Task: estimate the LDA (VWN) result for Mn6IrPd (P-6m2) (-1.6% [0001] uniaxial strain).
Answer: N(E) within ~0.2 eV of EF 0.729 states/eV per atom

Task: estimate the DFT (PBEsol) result for TiTaW2Mo4 (P4/mmm) (+1.5% biaxial strain in the (001) plane).
Answer: N(E) within ~0.2 eV of EF 0.588 states/eV per atom, strain energy per atom 10.18 meV per atom and average of the two in-plane principal stresses (tension taken as positive) 7.238 GPa

Q: What does DFT (PBE) give for LaPbAlNbO6 (F-43m) (under biaxial strain of -3% in the (001) plane)?
A: The N(E) within ~0.2 eV of EF is 0.493 states/eV per atom, the strain energy per atom is 20.21 meV per atom and the average of the two in-plane principal stresses (tension taken as positive) is -9.488 GPa.

Q: What does DFT (LDA) give for ZrTiSe4 (P-4m2)?
A: The N(E) within ~0.2 eV of EF is 0.150 states/eV per atom.